DFT results

Formula	Space group	System	Method	Magnetic moment per atom [μB/atom]
Ni4PdPt3	Pmm2	-	PBEsol	0.49
Pt2Fe3Rh2Ir	Fmmm	in the IrRh2Fe3Co2 lattice	LDA	1.02
ZnSm2Si	P4/mmm	-	HSE06	3.06
AlCo4Mn3	Cmmm	ε_biax = +0.75% in the (001) plane	r2SCAN	1.52